DFT results

DFT-HSE06 gives TiWIrAl3 (Amm2) a density of states N(E) averaged over approximately EF ± 0.2 eV of 0.322 states/eV per atom. DFT-HSE06 predicts that ZrNbCN (P4/mmm) has a density of states N(E) averaged over approximately EF ± 0.2 eV of 0.308 states/eV per atom and a mean magnitude of the group velocity on the Fermi surface of 9.121 10⁵ m/s. r2SCAN+SOC gives Nb2GaAl3 (R-3m) (at 3 GPa) a density of states N(E) averaged over approximately EF ± 0.2 eV of 0.530 states/eV per atom. DFT-PBEsol gives AgSb3O6 (P2/m) (on the lattice of AgBi3O6) a density of states N(E) averaged over approximately EF ± 0.2 eV of 0.266 states/eV per atom.